Computed values

1. Pt2Si (I4/mmm), free-standing 0.77 nm diameter [001] nanowire, 18 atoms per repeat, as Pt12Si6: r²SCAN (remark: not checked against measurements; magnetic here, unlike the bulk, perhaps spuriously) energy ΔE above the bulk crystalline phase (T = 0 K) 0.966 eV atom⁻¹, effective surface energy γ<sub>eff</sub> at 0 K (excess energy per nominal area) 1.93 J m⁻²
2. anatase TiO<sub>2</sub> (I4<sub>1</sub>/amd, No. 141), Cr on the Ti site, charge +2, spin 1, about Cs symmetry, nucleus: O with 1 Cr at 2.01 Å and 2 Ti at 2.13 to 2.24 Å, 2.01 Å from the atom with the most spin: HSE06 (remark: a lower, rearranged state exists; the ground state is unsure) ¹⁷O isotropic hyperfine coupling constant -26.6 MHz, ¹⁷O anisotropic HFCC A<sub>aniso</sub> (A∥ = A<sub>iso</sub> + 2A_aniso) -65.0 MHz, ¹⁷O NQCC -13.5 MHz, asymmetry parameter η 0.39, net spin within the atom's Voronoi cell 0.879 electrons, l = 0 projected spin population in the atom's PAW sphere 0.013 electrons
3. tetragonal SrTiO<sub>3</sub>(001) in a reconstructed, hydroxylated SrO-terminated form with OH shared between two Sr and lattice OH, after Cl substitution of 5.0 OH nm⁻², surface area of 1.21 nm² per cell: r2SCAN+rVV10 (remark: a rebuilt layer, which a real surface needn't reach) vacuum level shift relative to the unmodified surface, referenced to the electrostatic potential deep in the slab 1.75 eV
4. monoclinic HfO<sub>2</sub>, complex formed by Lu on the Hf site and Lu on the Hf site, charge -1, spin 1/2, about C1 symmetry, nucleus: Hf with 7 O at 2.05 to 2.21 Å, 2.1 Å from the atom with the most spin: DD-PBE0 on HSE06 geometries (remark: this charge is never the stable one) net spin within the atom's Voronoi cell -0.015 electrons
5. interstitial oxygen near the interface between amorphous HfO<sub>2</sub> and monolayer WSe<sub>2</sub>, 0.2 Å into the monolayer WSe2 from interface 1, bonded to 1 Hf + 1 Se at charge 0, bonded to 3 Hf at charge -2, Fermi level at the VBM of monolayer WSe2, against O2 molecules: r2SCAN+rVV10 (remark: one site in one model; not checked against measurements) defect formation energy in charge state 0 -0.94 eV, defect formation energy in charge state -1 -0.11 eV
6. Ca-doped rock-salt BaO (4 Ca replacing Ba in 16 formula units), one SQS supercell relaxed to zero stress, P1 symmetry: r2SCAN+rVV10 (remark: not checked against measurements) average distance from Ba to its bonded neighbors 2.714 angstrom, shortest bond distance involving barium 2.604 angstrom, effective number of nearest neighbors around Ba 5.8, largest barium shift from the ideal position 0.17 angstrom, average distance from Ca to its bonded neighbors 2.456 angstrom, shortest bond distance involving calcium 2.320 angstrom
7. hexagonal La<sub>2</sub>O<sub>3</sub>, complex formed by a La-site vacancy and Y on the La site, net charge -3 e: r²SCAN (remark: such values missed their lab check) initial-state O 1s BE shift vs. pristine bulk (one atom, 1.4 Å from defect center) -0.69 eV, initial-state O 1s BE shift vs. pristine bulk (one atom, 2.1 Å from defect center) -0.63 eV, O 1s core-electron binding energy shift ΔCEBE referenced to defect-free bulk (initial-state model, mean of 2 atoms at a distance of 3.1 Å from the defect centre) -0.29 eV, initial-state O 1s BE shift vs. pristine bulk (one atom, 3.2 Å from defect center) -0.65 eV, initial-state O 1s BE shift vs. pristine bulk (one atom, 3.3 Å from defect center) -0.65 eV, initial-state O 1s core-level binding-energy shift relative to the perfect crystal (single atom 3.8 Å from the defect center, lower value of the 2 inequivalent sites at that distance) -0.59 eV
8. theta-Al<sub>2</sub>O<sub>3</sub>, complex formed by an O-site vacancy and Mg on the Al site, charge 0, spin 1/2, on the O site with 3 Al at a mean 1.83 Å and the Al site with 6 O at a mean 1.93 Å, about C1 symmetry, nucleus: O with 3 Al at 1.74 to 1.89 Å, 1.74 Å from the atom with the most spin, the lower in isotropic coupling's size of 2 such: r2SCAN on HSE06 geometries (remark: this charge is never the stable one) ¹⁷O NQCC 3.90 MHz, net spin within the atom's Voronoi cell 0.039 electrons
9. TaN (Fm-3m), free-standing 1.32 nm thick (100) film, 6 atomic layers: r²SCAN (remark: this method missed its lab check on elements' work functions) electron work function 3.03 eV
10. polar orthorhombic (Pca21) ZrO2 with Zn on 3.12% of the cation sites and W on 3.12% of the cation sites, stress-free, one quasi-random Zr30ZnWO64 cell: HSE06 on r2SCAN+rVV10 geometries (remark: not checked against measurements) calculated band gap (counting any defect levels) 3.91 eV
11. antipolar orthorhombic (Pbca) HfO2 with Gd on 12.5% of the cation sites and compensating vacancies on 3.12% of the O sites, clamped to the polar phase's (001) plane at +2% biaxial strain, in its own lowest orientation, one quasi-random Hf28Gd4O62 cell: r²SCAN (remark: not checked against measurements; 4f levels left out) calculated band gap (counting any defect levels) 4.48 eV
12. elementary step Al(CH3)2(Cp)* -> Al(CH<sub>3</sub>)<sub>2</sub>* + (Cp)* on the Al/Ir-terminated IrAl(110) slab: harmonic transition-state theory on r2SCAN+rVV10//rev-vdW-DF2 (remark: the same calculation in rev-vdW-DF2 missed its lab check on barriers; an adsorbate's ring lies on the surface, and has nearly left its metal) log10(k<sub>f</sub>/s⁻¹) at 200 °C 6.2, log10(k<sub>f</sub>/s⁻¹) at 300 °C 7.5, log10(k<sub>f</sub>/s⁻¹) at 400 °C 8.4
13. the reaction Al(hfac)(CH3)* → Al(CH3)* + hfac* on Al/Cu-terminated θ-CuAl2(101), hfac: hexafluoroacetylacetonate: r2SCAN+rVV10//rev-vdW-DF2 (remark: the same calculation in rev-vdW-DF2 missed its lab check; the saddle has no imaginary mode on a rigid slab) energy barrier for the surface reaction from the adsorbed initial state 1.45 eV
14. H_i defect in amorphous Sn-Zn oxide, cation ratio Sn:Zn = 1:1, site average: HSE06 (remark: a learned potential made the glass; not checked against measurements; leaves out levels buried in the valence band, so may be too shallow; some of its traps are shallow in r2SCAN, and may ionise in a larger cell) occupied KS defect state energy referenced to the conduction-band minimum in the -1 charge state, as OH beside two trapped electrons -0.92 eV
15. HCOOH adsorbed on Ir(211) precovered with 1.6 (EtCp) per nm², 1.82 nm² cell: r2SCAN+rVV10//rev-vdW-DF2 (remark: the same calculation in rev-vdW-DF2 missed its lab check on clean surfaces; the clean surface's cell may differ in width) change in adsorption energy relative to the clean surface (positive = weaker binding) 0.04 eV
16. otherwise Cl-covered Ge(001)-2×1, band of the symmetric Si-H stretch of SiH3 bonded to Ge (one mode per cell) at the reacting site after the step SiH4(g) → SiH3* + H* (at the two atoms of one dimer (bare Ge and bare Ge)), 2.6 nm² cell: rev-vdW-DF2 (remark: not checked against measurements; the product may have lower forms) out-of-plane IR intensity per cell 9.0 km/mol
17. BeSe(1 1 1) surface (F-43m, No. 216), stepped cleavage, slab 20.9 Å thick, in-plane lattice vectors of 7.31 and 7.31 Å at 60° to each other, selenium atom 0.11 Å deeper than the top atom of one face: r²SCAN (remark: may depend on the slab's thickness) QTAIM charge (lower of the 2 different values it takes) -1.62 e, q<sub>Bader</sub> (higher of 2 distinct values) -1.61 e, minimum Se–Be separation (smallest of its 2 different values) 2.109 angstrom, distance from selenium to the closest beryllium atom (greater of 2 distinct values) 2.239 angstrom
18. clean InAs(111)B-2×2, neutral P atom on As's site, 1.92 nm² cell: r2SCAN+rVV10 mean length of the P atom's bonds to the host (in an adatom's place) 2.36 Å, mean length of the P atom's bonds to the host (in the top atomic layer (a site that bears an adatom)) 2.55 Å, mean nearest-neighbour P–host distance at a threefold site of the top atomic layer 2.52 angstrom, average phosphorus–host bond length (phosphorus in the third atomic layer) 2.54 angstrom, mean P-host bond length, fifth atomic layer 2.56 angstrom
19. 6-layer WS<sub>2</sub> (AbA/CaC/BcB/CaC/AbA/BcB stacking), site order: bottom to top, uppercase = anion: r2SCAN+rVV10 (remark: not checked against measurements) mean electrostatic potential at the atomic positions in layer 2 referenced to that in layer 1 (bottom layer counted first) 60.5 mV, interlayer electron transfer from layer 1 up to layer 2 -1.69 ×10¹² cm⁻², mean electrostatic potential at the atomic positions in layer 3 referenced to that in layer 2 (bottom layer counted first) 55.1 mV, interlayer electron transfer from layer 2 up to layer 3 -1.71 ×10¹² cm⁻², mean electrostatic potential at the atomic positions in layer 4 referenced to that in layer 3 (bottom layer counted first) -54.9 mV, interlayer electron transfer from layer 3 up to layer 4 1.72 ×10¹² cm⁻²
20. a-SiO<sub>2</sub>/a-InGaZnO<sub>4</sub> stack (model 2), Si atom (bonded to 3 O at 1.59 to 1.60 Å and 1 F at 1.61 Å; bonded to the added F; 3.4 Å into the amorphous SiO2 from the interface) at an O vacancy with added 2 F (charge 0; 1.8 Å into the amorphous SiO2 from the interface) in a stack: PBEsol ΔSCF on HSE06 geometries (remark: atoms' shifts narrowly missed their lab check; one small model of the interface; the frozen core made Si's shifts 12% too large in test molecules) ΔE<sub>B</sub>(Si 2p) referenced to the average line position inside the a-SiO<sub>2</sub> layer without the defect -0.04 eV, initial-state part of ΔE<sub>B</sub>(Si 2p) w.r.t. the mean E<sub>B</sub> of interior sites in amorphous SiO<sub>2</sub> with the defect absent -0.06 eV, Si 2p final-state shift, referenced to the mean peak position in the interior of the pristine amorphous SiO<sub>2</sub> 0.02 eV
21. breaking of the Al-P bond in a cluster model of AlP, Al(OH)<sub>2</sub>(H<sub>2</sub>O)-PH<sub>2</sub>, on reaction with HCl in the aqueous phase, pathway with the new ligand coordinating to the metal first, 3 additional explicit waters, preformed etchant complex at 1 mol/L: ωB97M-V/SMD//B3LYP-D4 (remark: this method missed its lab check; the metal has fewer neighbors than in many solids, so may react far more easily than its film; the metal may hold too few waters; ωB97M-V's barriers on metals are below measured ones) in vacuo electronic energy contribution to the free energy of activation at 25 °C 41.9 kJ/mol, implicit solvation term in ΔG‡ (25 °C) 1.2 kJ/mol, zero-point correction to the Gibbs free energy barrier at 25 °C -6.7 kJ/mol, finite-temperature enthalpy correction to the Gibbs free energy barrier (without ZPVE) at 25 °C -4.7 kJ/mol, -TΔS term in the Gibbs free energy barrier at 25 °C 13.0 kJ/mol
22. amorphous In-Ga-Zn oxide (In:Ga:Zn = 3:2:1), Ga atom (bonded to 4 O at 1.78 to 1.87 Å), defect-free, quenched sample 8: HSE06 on r2SCAN geometries (remark: such values missed their lab check; a learned potential made the glass) quadrupole interaction constant C_Q of the ⁷¹Ga nucleus -15.9 MHz
23. MoSi<sub>2</sub> (I4/mmm, No. 139), (001) cleavage through a layer of substitutional W on Mo sites, C11b structure, 2.44 W per nm² or 1 per 4 primitive cells of the plane, charge-neutral cell, cleaved between atomic planes 1.33 Å apart, Si-terminated on both sides, W at the relaxed surface after cleavage: r²SCAN Bader charge on W 0.00 e, d<sub>min</sub>(W-Si) 2.568 angstrom, height of tungsten relative to the outermost substrate atom -1.22 angstrom
24. interstitial O near the interface of HfO2 on GaN(0001), 0.3 Å into the GaN from interface 1, the Ga face, (0001), of GaN against HfO2, bonded to 1 Ga + 1 N at charge 0, bonded to 1 Ga + 2 Hf at charge -2: TASK (remark: one site in one model; a metastable level in HSE06; the defect moves or rebonds away from this site; its depth differs with its charge; the same calculation in HSE06 missed its lab check) thermodynamic charge-state transition energy (0/-1) from the valence band top of GaN 1.15 eV, thermodynamic charge-state transition energy (-1/-2) from the valence band top of GaN 0.03 eV
25. amorphous HfSiO4, reaction Si-O + H2S → Si-SH + H-O of one molecule with one Si-O bond, at one 1.65 Å bond picked as typical, with the attacked Si bonded to 4 O, and the leaving O to 1 Si and 2 Hf at angles of 95° and 127° to the bond: rev-vdW-DF2 on r2SCAN+rVV10 geometries (remark: the same calculation in r2SCAN+rVV10 missed its lab check on reaction energies; a learned potential made the glass; other bonds change too; the search is unsure in glasses with a metal; the molecule splits at another bond first) energy of reaction from the separated gas molecule and glass, negative when energetically favored 1.86 eV
26. 2H-WS<sub>2</sub>:Sb (P63/mmc, [Sb] = 7.7×10²⁰ cm⁻³, 2.08% of S sites), bulk layered structure, periodically repeated neutral impurities, r2SCAN+rVV10 lattice of the pure host, spin-orbit coupling not included: HSE06 on r2SCAN+rVV10 geometries (remark: not checked against measurements) Fermi velocity relative to that of the undoped band, corrected for supercell zone folding 0.89, spectral weight retained by the unfolded band at E<sub>F</sub> 77 %, projection of the band onto Sb atoms at the Fermi surface 7.4 %, contribution of the replaced host atom to the band at the Fermi surface before doping 0.7 %
27. amorphous In-Ga oxide (In:Ga = 1:5), Ga atom (with a share of the trapped electrons; neighbours O at 1.93, 1.98 and 1.98 Å; nearest metal In at 2.66 Å; 1.83 Å from the defect) at an O vacancy (charge 0; the missing O was bonded to 1 In and 2 Ga; nearest metals In at 1.8 Å, Ga at 1.8 Å, Ga at 3.0 Å, Ga at 3.1 Å and Ga at 3.5 Å): LAK ΔSCF on r2SCAN geometries (remark: not checked against measurements; a learned potential made the glass) Ga 2p XPS binding energy shift vs. the mean over Ga atoms in the defect-free film -0.02 eV
28. the reaction AlH2* → AlH* + H* on Al-terminated Ni2Al3(10-11): r2SCAN+rVV10//rev-vdW-DF2 (remark: the same calculation in rev-vdW-DF2 missed its lab check) energy barrier for the surface reaction from the adsorbed initial state 0.28 eV
29. (101) surface of α-cristobalite SiO<sub>2</sub> with 4.9 Q³ silanols/nm², band of the Si-O stretch of OH bonded to Si (3 modes per cell) at the reacting site after the step Si-O-H* + HfCl4 → Si-O-HfCl3* + HCl (earlier: SiCl4 binds at O-H and loses Cl as HCl, then H2O replaces the grafted group's Cl with OH, releasing HCl (three times)), in-plane cell area of 1.6 nm²: rev-vdW-DF2 (remark: not checked against measurements; the product may have lower forms) out-of-plane IR intensity per cell 190 km/mol
30. In-Ga-Zn oxide (amorphous, 1:2:1 metal atomic ratio), O atom (bonded to 2 Ga and 1 Zn; 3.24 Å from the defect) at an O vacancy holding one H (charge -1; as H on metal; the missing O was bonded to 2 Ga and 1 Zn; nearest metals Ga at 1.4 Å, Ga at 2.1 Å, Zn at 2.6 Å, Ga at 2.9 Å and Ga at 3.1 Å): HSE06 on r2SCAN geometries (remark: such values missed their lab check; a learned potential made the glass; it may ionize in a larger cell; metals trap two of the electrons, and in HSE06 such forms are almost never as stable as charge +1) ¹⁷O QCC (C_Q) 5.48 MHz
31. HfF<sub>4</sub> (100), ligand transfer F* + AlH(CH3)2 → H* + AlF(CH3)2, which hands H to a top Hf atom (originally bonded to 6 F), surface area of 1.52 nm² per cell: transition-state theory on HSE06-D3(BJ)//r2SCAN+rVV10 (remark: r2SCAN+rVV10 missed its lab check on barriers; a higher saddle may lie on the way; a lower path may exist; the products lie above the transition state) log10 of the rate coefficient in s⁻¹ for crossing the activation barrier from the adsorbed state, 150 °C 5.4, log10 of the rate coefficient in s⁻¹ for crossing the activation barrier from the adsorbed state, 250 °C 6.7, log10 of the rate coefficient in s⁻¹ for crossing the activation barrier from the adsorbed state, 350 °C 7.6
32. Pca2₁ HfO<sub>2</sub> with 6.25% Lu on cation sites, compensated by vacancies on 1.56% of O sites, uniform cation-plane-crossing switching path through Pbcm (oxygen crosses), (111) film, ε<sub>biax</sub> = +2%, one quasirandom Hf<sub>30</sub>Lu<sub>2</sub>O<sub>63</sub> cell: r²SCAN (remark: not checked against measurements) transition-state energy for polarization switching, relative to the initial polar state 190.3 meV per formula unit, total energy change on polarization reversal with the dopant configuration frozen -3.2 meV per formula unit, half of the polarisation reversal 2P_s along the c-axis 71.7 μC cm⁻²